First-principles data

Q: What does HSE06 hybrid DFT give for MoNb$_{4}$Ge$_{3}$(101) (space group I4/mcm) (9.0 Å film)?
A: The computed band-gap energy is 0.0 eV.